Calculated properties

- Co1 Mn2 O1 S5 (Cm): PBEsol+DMFT largest screened d-shell local moment in the paramagnetic phase 3.074 μB, instantaneous d-shell moment (maximum over sites) 3.331 μB
- Tl2Cu2GeTe4 (Fmm2), (110) surface, 4.1 Å film: PBEsol conduction band minimum below the vacuum level 4.49 eV
- O6 Ti2 V1 (P4_2/mnm), point defect Va(V)⁰, 36-atom cell: HSE06 calculated widest gap in the density of states around E_F 1.934 eV, calculated gap between the highest occupied and lowest unoccupied levels 0.000 eV, largest on-site spin moment 0.112 μB
- MnAl (Pm-3m), Zn substituting for Mn, 1 in 16: HSE06 substitution energy 0.46 eV
- Cu4 La1 Pd8 (C2/m), point defect Pd(Cu)⁰, 26-atom cell, from the pure elements: PET-OMat-S (machine-learned potential) ΔE_f 0.34 eV
- wurtzite CdS (P6_3mc), point defect Ir(Cd), 1 in 18: LDA (remark: doubtful: it includes the strain energy of another functional's geometry) substitution energy 3.87 eV
- Al8 As3 P1 Sb4 (C2): PBEsol orientationally averaged effective hole mass (harmonic average) 0.239 m_e, energy relative to the composition-weighted average of Al2AsSb and Al2PSb in their I-42d forms 1.334 meV atom⁻¹
- Rh3CoGa4 (P4/mmm), (110) surface, 10.5 Å film: PBEsol work function Φ 4.93 eV
- Cu2GeTe3 (Imm2), (010) surface, 6.3 Å film: r²SCAN D(E) averaged from about 0.2 eV below to about 0.2 eV above E_F 0.299 states/eV per atom
- SrMoF6 (Fm-3m): PBEsol spin polarisation of the electronic states near the Fermi level 100 %, largest on-site spin moment 1.234 μB
- Ga2 Ir1 Zr5 (I4/mmm): HSE06 (remark: doubtful: it includes the strain energy of another functional's geometry) formation enthalpy -0.48 eV/atom
- Rh (R-3m), (0001) surface, 4.4 Å film: rMS-RPBEl (remark: doubtful: it includes the strain energy of another functional's geometry) surface energy per unit area 2.10 J/m^2
- Ba2 Pd4 Sb3 Sn1 (C222), point defect Pt(Pd) (site 2 of 3), 1 in 12: HSEsol D(E) averaged from about 0.4 eV below to about 0.4 eV above E_F 0.411 states/eV per atom
- In2 Ni1 Te4 (I-4), point defect Sb(Te), 1 in 20: PBEsol D(E) averaged from about 0.4 eV below to about 0.4 eV above E_F 0.640 states/eV per atom
- Cu1 Ni1 Ta1 (11-20) surface (P-6m2), 4.1 Å film: WC (remark: doubtful: it includes the strain energy of another functional's geometry) surface energy per unit area 2.70 J/m^2
- Zr3Ta2AlC2 (P3m1): LDA D(E) averaged from about 0.2 eV below to about 0.2 eV above E_F 0.659 states/eV per atom
- Ca2 Cl2 Cu1 O2 (I4/mmm): MACE-MPA-0 (machine-learned potential) formation enthalpy -2.17 eV/atom
- Ba1 Cu1 La1 S3 (010) surface (P2_1/m), 8.1 Å film: AM05 ionisation energy 3.92 eV
- Ca5 Mg4 Y1 (101) surface (P4/mmm), 15.2 Å film: PBEsol D(E) averaged from about 0.2 eV below to about 0.2 eV above E_F 1.226 states/eV per atom
- Mg1 O8 Ta2 Ti1 (C2), point defect Va(O)⁰ (next to 1 Ta and 1 Ti), 24-atom cell, from the pure elements: r²SCAN+D3(BJ) (remark: doubtful: it includes the strain energy of another functional's geometry) ΔE_f 5.57 eV
- Al4 Cu4 La3 (I-43m): PBEsol calculated band gap 0.00 eV
- In2 Mg7 (P-31m), point defect Mg(In)⁰, 27-atom cell, In-rich: WC (remark: doubtful: it includes the strain energy of another functional's geometry) ΔE_f 0.20 eV
- In3 Pd1 Sc4, (110)-oriented film, about 9 Å thick (on the ordered crystal's own axes), with Al for the outermost In: r²SCAN work function Φ 3.68 eV
- Be1 Cd4 S1 Se4 (I-4): PET-OMAD-S+D3(BJ) (machine-learned potential) K_0 62 GPa